dimolybdenum carbide (No. 60), Pd dopant on a Mo site (PdMo), element-rich limits at μ$_{i}$ = μ$_{i}$(pure element) or where a vacancy formation energy reaches zero, other compounds neglected by optB86b-vdW on r2SCAN geometries (remark: not checked against measurements) => Pd impurity formation energy in the Mo-rich limit, referenced to bulk Pd 1.53 eV, Pd impurity formation energy in the C-rich limit, referenced to bulk Pd 1.25 eV
substitutional lanthanum on an molybdenum site in a-MoN, mean value over the sites sampled by RPBE on r2SCAN geometries (remark: not checked against measurements; a learned potential made the glass; some hops differ from the host atom's; sites were chosen for an easy hop of the host's atom) => binding energy with an adjacent molybdenum vacancy, positive when binding is favorable 1.72 eV